Calculated properties

Within r2SCAN, NbTa2Na3O9 [Cmmm] is found to have a mean electron effective mass of 0.44 electron masses.
LaAsO3 [R3m] was studied in AM05, where its mean electron effective mass equals 1.25 electron masses.
Within r²SCAN+rVV10, Pb3Zn2Te5 [I-4m2] is found to have a mean electron effective mass of 1.13 electron masses.
Pb2CdSSe2 [Cmc2_1] was studied in r2SCAN, where its mean electron effective mass equals 0.26 electron masses.
Mo4SnPb3O16 [R3] was studied in LDA, where its mean electron effective mass equals 2.40 electron masses.
ordered NaMgP0.5Sb0.5 [P4mm] was studied in r2SCAN, where its mean electron effective mass equals 0.29 electron masses.
Within TASK, HgGa2S2Se2 [C2] is found to have a mean electron effective mass of 0.22 electron masses.
Ca2SnTe3 [Immm] was studied in PBEsol, where its mean electron effective mass equals 0.12 electron masses.
Within r²SCAN+D3(BJ), ordered Cs1.25Rb0.75Te [Pm] is found to have a mean electron effective mass of 0.29 electron masses.
Within rVV10, Mo2WS5Se [P3m1] is found to have a mean electron effective mass of 0.69 electron masses.
ordered Cd0.75Hg0.25S0.75Se0.25 [Pm] was studied in PBEsol, where its mean electron effective mass equals 0.06 electron masses.
Within r2SCAN, HgZn3S2Se2 [P3m1] is found to have a mean electron effective mass of 0.13 electron masses.
Within r2SCAN, RbNaI2O6 [Pm] is found to have a mean electron effective mass of 0.49 electron masses.
CsKH2Br4 [I422] was studied in r²SCAN+SOC, where its mean electron effective mass equals 0.38 electron masses.
Within HSE06, KIBr [C2/m] is found to have a mean electron effective mass of 0.79 electron masses.
Within v2-sregTM, CuNa2RbS2 [I4/mmm] is found to have a mean electron effective mass of 0.39 electron masses.
Within r2SCAN, ordered Si1.5Ge1.5N4 [R-3m] is found to have a mean electron effective mass of 0.37 electron masses.
Within rVV10, As2OSe2 [P2_1] is found to have a mean electron effective mass of 0.14 electron masses.
Within PBEsol, Mg2ZrGeN4 [Pmn21] is found to have a mean electron effective mass of 0.93 electron masses.
VGaO4 [F-43m] was studied in rMGGAC (remark: doubtful: the run may have ended in a false, metastable or unconverged electronic or spin state), where its mean electron effective mass equals 8.66 electron masses.
Mg4STe3 [R3m] was studied in LDA, where its mean electron effective mass equals 0.21 electron masses.
Within rev-vdW-DF2, ZnMgBaSe3 [Cmcm] is found to have a mean electron effective mass of 0.37 electron masses.
Within PBEsol+U+D3(BJ), BiZn2SbO6 [R-3] is found to have a mean electron effective mass of 0.35 electron masses.
Within PBEsol+D3, SnAu2BaSe4 [I222] is found to have a mean electron effective mass of 0.35 electron masses.